Simulation summary

VOF3 (space group Pca2_1)
functional: r2SCAN+rVV10 shifted to the HSE06 gap
refractive index at 589 nm (along a): 1.60
refractive index at 589 nm (along b): 1.75
refractive index at 589 nm (along c): 1.89

Sr2CeTaO6 (space group P2_1/c)
functional: r2SCAN+U shifted to the HSE06 gap
refractive index at 589 nm (nearly perpendicular to the ab plane): 1.98
refractive index at 589 nm (along b): 1.99
refractive index at 589 nm (at 3° from a): 1.99

ordered Sn0.25Ge0.75Br2 (space group R-3m)
functional: r2SCAN+rVV10 shifted to the HSE06 gap
refractive index at 589 nm (across c): 2.58
refractive index at 589 nm (along c): 2.48

SrSiAs2 (space group I-42d)
functional: r2SCAN+rVV10 shifted to the HSE06 gap
refractive index at 589 nm (across c): 3.66
refractive index at 589 nm (along c): 3.38

BaBe2Si2O7 (space group Pmn2_1)
functional: r2SCAN shifted to the HSE06 gap
refractive index at 589 nm (along a): 1.68
refractive index at 589 nm (along b): 1.69
refractive index at 589 nm (along c): 1.69
experimental value: BaBe2Si2O7 (barylite, orthorhombic): refractive index 1.7 (at 589 nm, single value)

C5H3ClCuN2O2 (space group Pbcm)
functional: r2SCAN+rVV10 shifted to the HSE06 gap
refractive index at 589 nm (along a): 1.83
refractive index at 589 nm (along b): 1.72
refractive index at 589 nm (along c): 2.06

TlCuAsO4 (space group C2/c)
functional: r2SCAN shifted to the HSE06 gap
refractive index at 589 nm (at 29° from a): 1.87
refractive index at 589 nm (at 32° from c): 2.02
refractive index at 589 nm (along b): 2.04

TlPbPSe4 (space group Pna2_1)
functional: r2SCAN+rVV10 shifted to the HSE06 gap
refractive index at 589 nm (along a): 3.30
refractive index at 589 nm (along b): 3.36
refractive index at 589 nm (along c): 3.38

Bi6ZnO8(SO4)2 (space group C2)
functional: r2SCAN shifted to the HSE06 gap
refractive index at 589 nm (at 5° from a): 2.06
refractive index at 589 nm (along b): 2.13
refractive index at 589 nm (nearly perpendicular to the ab plane): 2.17

C17H17N3OS (space group P-1)
functional: r2SCAN+rVV10 shifted to the HSE06 gap
refractive index at 589 nm (at 45° from b): 1.66
refractive index at 589 nm (at 39° from a): 1.98
refractive index at 589 nm (at 52° from c): 2.45

CrHP2O7·7H2O (space group P-1)
functional: r2SCAN+U+rVV10 shifted to the HSE06 gap
refractive index at 589 nm (at 55° from b): 1.54
refractive index at 589 nm (at 41° from c): 1.55
refractive index at 589 nm (at 20° from a): 1.57

Fr2RbH3 (space group I4/mmm)
functional: r2SCAN+rVV10 shifted to the HSE06 gap
refractive index at 589 nm (across c): 1.84
refractive index at 589 nm (along c): 1.82

ordered ZnBr0.5Cl1.5 (space group Pmm2)
functional: r2SCAN+rVV10 shifted to the HSE06 gap
refractive index at 589 nm (along a): 1.82
refractive index at 589 nm (along b): 1.85
refractive index at 589 nm (along c): 1.84

C2H7N (space group P21/c)
functional: r2SCAN+rVV10 shifted to the HSE06 gap
refractive index at 589 nm (at 10° from c): 1.56
refractive index at 589 nm (along b): 1.57
refractive index at 589 nm (at 14° from a): 1.58

In4Sb2S9 (space group P-3c1)
functional: r2SCAN shifted to the HSE06 gap
refractive index at 589 nm (across c): 3.70
refractive index at 589 nm (along c): 3.63

RaPb2O2Te (space group P2_1/m)
functional: r2SCAN+rVV10 shifted to the HSE06 gap
refractive index at 589 nm (along b): 2.74
refractive index at 589 nm (perpendicular to the bc plane): 2.96
refractive index at 589 nm (along c): 3.16